DFT results

Task: estimate the r2SCAN with HSE06 band edges result for the point defect Sb_Ga in monoclinic Al7GaN8 [Cm] (atomically ordered alloy) (remark: a charge may not be stable; the host's gap may be too narrow).
Answer: transition level above valence band (+1/0) 3.35 eV, transition level below conduction band (+1/0) 1.88 eV, transition level above valence band (-1/-2) 4.98 eV and transition level below conduction band (-1/-2) 0.25 eV

Task: estimate the RPBE//rev-vdW-DF2 result for the reaction Mo((CH3)3CN)2(N(CH3)2)2(NH)* → Mo((CH3)3CN)2(HN(CH3)2)(N(CH3)2)N* on Mo/N-terminated β-Mo2N(001) (remark: further bonds break past the saddle).
Answer: activation barrier from the adsorbed reactant 1.23 eV

Q: What does PBEsol give for the band of the bend of SiH bonded to Ge and two Si (2 modes per cell) at the reacting site after the step Cl* + H* → HCl(g) (at two bonded surface atoms (Ge-Cl and Ge-H)) on otherwise H-passivated (110) surface of Si (supercell cross-section 1.3 nm²) (remark: not checked against measurements; the product may have lower forms)?
A: The infrared intensity (per cell, field normal to the surface) is 1.0 km/mol.

Q: What does r²SCAN give for S migration by the interstitial mechanism in C [Fd-3m] (path: the lowest for long-range travel, charge 0)?
A: The migration barrier is 4.01 eV.

Q: What does PBEsol ΔSCF on r2SCAN+rVV10 geometries give for a C atom (bonded to 2 H and 2 C) of intact adsorbed (3-aminopropyl)triethoxysilane on hydroxylated m-HfO2(-111) with terminal and bridging OH coverages of 2.3 and 2.3 nm⁻² (at a coverage of 0.76/nm²) (remark: its lab check passed, but had no case like this; partly dissociated, with a bond stretched by over 18%; a bond of the surface opens)?
A: The core-level C 1s binding energy (from the vacuum level of the adsorbate-free surface, calibrated to one measured line) is 289.81 eV.

Q: What does rev-vdW-DF2 give for the reaction SiCl2SiCl3* → SiCl3* + SiCl2* on Si-terminated tetragonal MoSi2(112) (remark: not checked against measurements)?
A: The reaction energy (each species adsorbed separately) is -0.51 eV.

Task: estimate the harmonic transition-state theory on RPBE//rev-vdW-DF2 result for the reaction Al(CH3)3I* + MoO2I* → Al(CH3)2I* + MoO2(CH3)I* on Mo(321) (remark: only an estimate, as no saddle converged; further bonds break past the saddle).
Answer: log10 of the forward rate constant in s⁻¹ (200 °C, per site at unit coverages) -4.6, log10 of the forward rate constant in s⁻¹ (300 °C, per site at unit coverages) -1.8, log10 of the forward rate constant in s⁻¹ (400 °C, per site at unit coverages) 0.3 and log10 of the backward rate constant in s⁻¹ (300 °C, per site at unit coverages) -8.5

Task: estimate the ωB97M-V/SMD//B3LYP-D4 result for the third transition state in the aqueous cleavage of the Si-Ge bond of Si(OSiH3)(GeH3)2-GeH3 (a cluster model of SiGe under its native oxide) by OH⁻ (3 further explicit waters, etchant at 1 mol/L, associative path; at this point: H transfer).
Answer: intrinsic atomic orbital charge on the central Si 1.12 e and intrinsic atomic orbital charge on the leaving Ge -0.12 e

Task: estimate the rev-vdW-DF2 result for Rh(cyclo-CCHCHCHCH)(C2H4)2 adsorbed on the Rh(111) surface (remark: this method missed its lab check).
Answer: formation energy (against Rh(s), CH4(g) and H2(g)) 7.77 eV

Q: What does r²SCAN give for the point defect Cr_Si in zinc blende GeSi?
A: The unpaired electrons (charge 0) is 2, the unpaired electrons (charge -1) is 3, the local moment on the Cr atom (charge 0, in its PAW sphere) is 2.73 μB and the local moment on the Cr atom (charge -1, in its PAW sphere) is 2.95 μB.

Task: estimate the dielectric-dependent range-separated hybrid r2SCAN result for the in-layer S interstitial defect in free-standing ML 1T-ZrS2 (remark: a further charge may be stable).
Answer: only stable charge 0.00 e

Task: estimate the rev-vdW-DF2 result for a single O dopant replacing a host atom 5.4 Å under the Cu(100) surface (off-site relaxation of O) (remark: this method missed its lab check on pure metals).
Answer: substitution energy (O taken from gaseous H2O minus H2, Cu returned to solid Cu) 2.55 eV

Q: What does r2SCAN+rVV10 + SOC give for a vacancy of S beside a vacancy of S in the same plane in free-standing monolayer WSSe (Janus 2H) (remark: such values missed their lab check)?
A: The transition level above valence band (0/-1) is 1.39 eV, the transition level below conduction band (0/-1) is 0.19 eV and the transition level relative to the vacuum level (0/-1) is -4.04 eV.

Q: What does r2SCAN with semicore states give for an O atom (bonded to 1 Ga and 3 Zn at 1.93 to 2.15 Å) in amorphous Ga-Zn oxide (Ga:Zn = 1:2) (defect-free, quenched sample 2) (remark: such values missed their lab check; a learned potential made the glass)?
A: The quadrupole coupling C_Q of ¹⁷O is 1.48 MHz.

Q: What does r²SCAN give for 4H-SiC (P63mc) doped with indium to 3.0×10²¹ cm⁻³ (6.25% of the carbon sites) (periodic array of neutral dopants, site beside 4 Si (hexagonal), at the undoped r2SCAN lattice, site symmetry 3m) (remark: not checked against measurements; another form is close in energy, and other methods may prefer it)?
A: The mean nearest-neighbor distance of In is 2.346 Å, the shortest nearest-neighbor distance of In is 2.285 Å, the longest nearest-neighbor distance of In is 2.366 Å, the displacement of In from the lattice site is 0.01 Å, the mean nearest-neighbor distance of the replaced atom in the undoped host is 1.886 Å and the mean linear lattice strain if the cell were freed is 2.175 %.

Task: estimate the DD-r2SCAN + one-dimensional multiphonon theory with HSE06 coupling result for a nearest-neighbor V_Si–V_Si pair in 4H-silicon carbide [P6_3mc] (both defects at cubic (k) sites of the Si sublattice, net magnetic moment 2 μB when the charge is 0 and 3 μB when it is -1) (remark: the same atoms are lower as another defect; the spin is unsure; may be a broken-symmetry spin state; from an extrapolated curve; other routes probably dominate; such values missed their lab check badly, and real capture can be far faster).
Answer: direct multiphonon capture cross-section at 300 K (hole capture at charge -1) 7e-22 cm²

Task: estimate the B2GP-PLYP-D3(BJ)//ωB97X-D3(BJ) result for electron-impact ion-pair formation from gas-phase SiH2I giving SiH2⁺ and I⁻ (remark: not checked against measurements).
Answer: thermochemical threshold energy at 0 K 8.33 eV

Q: What does HSE06-D3(BJ)//r2SCAN+rVV10 give for the etch step NF3(g) → F (on 1 Ti) + NF2 (on 1 Ti), where the NF2 is held only through its F, with no bond from its N to the surface (NF3 breaking its N-F bond) on clean TiO2-terminated (001) surface of tetragonal SrTiO3 (1.21 nm^2 surface supercell) (remark: not checked against measurements)?
A: The activation barrier (from the adsorbed state) is 0.83 eV, the transition-state energy (relative to the separated reactants) is 0.42 eV and the overall barrier (largest rise from any state to a later one) is 0.83 eV.

Task: estimate the harmonic transition-state theory on optB88-vdW//rev-vdW-DF2 result for the reaction TiCpCl2* → TiCpCl* + Cl* on Al-terminated Al3Ti(110) (remark: the same calculation in rev-vdW-DF2 missed its lab check on barriers).
Answer: log10 of the forward rate constant in s⁻¹ (200 °C) 9.7, log10 of the forward rate constant in s⁻¹ (300 °C) 10.3, log10 of the forward rate constant in s⁻¹ (400 °C) 10.7 and log10 of the backward rate constant in s⁻¹ (300 °C, per site at unit coverages) 11.7

Q: What does scalar-relativistic MP2 give for a free pair of neutral cadmium and xenon atoms (lowest-energy electronic solution found, head-on encounter, energy as ECM) (remark: not checked against measurements)?
A: The distance of closest approach (at 1 eV) is 2.674 Å, the distance of closest approach (at 3 eV) is 2.296 Å, the distance of closest approach (at 10 eV) is 1.902 Å, the distance of closest approach (at 30 eV) is 1.577 Å, the distance of closest approach (at 100 eV) is 1.257 Å and the distance of closest approach (at 300 eV) is 1.001 Å.

Q: What does rev-vdW-DF2 give for cyclo[CCHCHCHCHCH]* → cyclo[CCCHCHCHCH]* + H* on C54-type TiSi2(111) with Si termination?
A: The C-H distance in the transition state (breaking bond) is 1.56 Å, the magnitude of the transition state's imaginary frequency (rigid slab) is 896 cm-1, the net Bader charge on the adsorbate in the transition state is -1.30 e and the zero-point correction to the forward barrier is -0.18 eV.

Q: What does LDA on PBEsol geometries give for the amorphous phase of Ti5Si3 (from a melt-quench simulation) (remark: a learned potential made the glass)?
A: The density of states at the Fermi level is 0.89 states/(eV atom) and the energy above the P63/mcm crystal is 0.276 eV/atom.

Q: What does r2SCAN on HSE06 geometries give for a nearest-neighbor H_i–O_i pair in alpha-aluminum oxide [R-3c] (charge 0, spin 1/2, about C1 symmetry, nucleus: O with 4 Al at 1.83 to 2.04 Å, 3.81 Å from the atom with the most spin) (remark: this charge is never the stable one)?
A: The quadrupole coupling eQVzz/h of ¹⁷O is 2.42 MHz and the net spin on the atom (in its Voronoi cell) is 0.027 electrons.

Q: What does PBEsol ΔSCF on r2SCAN+rVV10 geometries give for an N atom (bonded to H and 2 C) of intact adsorbed imidazole on (2×2)-O/Ru(0001) (0.25 ML, hcp hollow) (at a coverage of 0.99/nm²) (remark: its lab check passed, but had no case like this; the hole is probably overscreened in this small cell)?
A: The core-level N 1s binding energy (from the Fermi level, calibrated to one measured line) is 401.25 eV.

Q: What does transition-state theory on rev-vdW-DF2//r2SCAN+rVV10 give for the reaction MoCl5 → MoCl4* + Cl* at a full inhibitor layer of butylphosphonic acid (bound by BuPO3H2 → PC4H10O3* + ½ H2; 5.6 per nm²), less one molecule per cell, on TiN(100) (clean surface) (surface cell area 1.78 nm², p = 10 Pa) (remark: not checked against measurements; an unconfirmed saddle; each molecule is taken to wait as the bound ion; the adsorbed precursor is ionized, so this holds only at about one per cell; with estimated vibrations)?
A: The Arrhenius activation energy of the reaction from the adsorbed state (400 °C) is 0.88 eV, the log10 of the rate constant of the reaction from the adsorbed state in s⁻¹ (400 °C) is 4.2 and the log10 of the forward rate per site in s⁻¹, ignoring the reverse reaction (400 °C) is -0.2.

Task: estimate the TASK result for V_O near the m-HfO2(001)/a-SiO2 interface (0.5 Å into the monoclinic HfO2 from interface 2, at a site bonded to 2 Hf + 1 Si) (remark: one site in one model; includes a wider rearrangement of the stack; the same calculation in HSE06 missed its lab check).
Answer: effective correlation energy U (charge +1) 0.64 eV and effective correlation energy U (charge 0) 1.43 eV

Task: estimate the r²SCAN result for the 24 In atoms in amorphous phase of InGaZnO4 (270 K/ps quench) (pristine, quenched model 7) (remark: not checked against measurements; a learned potential made the glass).
Answer: mean initial-state In 1s binding-energy shift (of the 9 bonded to 5 O, relative to the mean of all) 0.17 eV and mean initial-state In 1s binding-energy shift (of the 13 bonded to 6 O, relative to the mean of all) -0.13 eV

Task: estimate the HSE06 result for O at an interstitial site in amorphous In-Ga-Zn oxide (In:Ga:Zn = 5:1:3 at. ratio) (at a site where it rests at charge 0 as a peroxide ion, with O bonded to Zn at 2.02 Å, Zn at 2.03 Å, In at 2.40 Å, and O bonded to In at 2.13 Å, In at 2.14 Å, Fermi level at the conduction band minimum, against ½O2) (remark: a learned potential made the glass; not checked against measurements, and a related check on crystals missed; a single hole may be bound too weakly; one site in one model; includes a lasting rearrangement of the glass).
Answer: formation energy (charge -1) 0.58 eV

Task: estimate the PBE0-D3(BJ)//ωB97X-D3(BJ) result for the gas-phase EI fragmentation MoSCl2 + e⁻ → [MoCl2]⁺ + S + 2e⁻ (remark: not checked against measurements).
Answer: thermochemical threshold energy at 0 K 13.15 eV

Task: estimate the ωB97X-D3(BJ) result for the pre-reaction complex of the gas-phase insertion AlCl3 + SiF2 → Al(SiClF2)Cl2 (total electron spin 0).
Answer: Al-Cl distance (bond that the reaction breaks) 2.21 Å, Al-Cl Mayer bond order (bond that the reaction breaks) 0.79, Al-Si distance (bond that the reaction forms) 3.03 Å, Al-Si Mayer bond order (bond that the reaction forms) 0.05, Si-Cl distance (bond that the reaction forms) 2.46 Å and Si-Cl Mayer bond order (bond that the reaction forms) 0.54

Q: What does r2SCAN + SOC + Boltzmann transport with a constant mean free path give for LaMg2Ni [Cmcm] (r2SCAN structure, axes a < c < b) (remark: the same calculation in r2SCAN missed its lab check; a component's sign depends on the scattering that is assumed; so anisotropic that a polycrystal's value can lie far from the mean)?
A: The ordinary weak-field Hall coefficient at 295 K (negative if electron-like) (field along a) is 9.05 ×10⁻¹⁰ m³/C, the ordinary weak-field Hall coefficient at 295 K (negative if electron-like) (field along b) is 1.08 ×10⁻¹⁰ m³/C, the ordinary weak-field Hall coefficient at 295 K (negative if electron-like) (field along c) is -2.65 ×10⁻¹⁰ m³/C and the ordinary weak-field Hall coefficient at 295 K (negative if electron-like) (averaged over directions) is 2.50 ×10⁻¹⁰ m³/C.

Q: What does DD-r2SCAN give for a nearest-neighbor Be_Al–V_Al pair in 2H-aluminum nitride (total magnetic moment 0 μB for q = 0 and 1 μB for q = -1) (remark: the spin is unsure; may be a broken-symmetry spin state; such values missed their lab check)?
A: The relaxation energy (charge 0, from the geometry of charge -1) is 0.81 eV, the Huang Rhys factor (charge 0, from the geometry of charge -1) is 13, the effective phonon energy (charge 0, along the 0/-1 configuration coordinate) is 56 meV, the relaxation energy (charge -1, from the geometry of charge 0) is 0.66 eV, the Huang Rhys factor (charge -1, from the geometry of charge 0) is 10 and the effective phonon energy (charge -1, along the 0/-1 configuration coordinate) is 55 meV.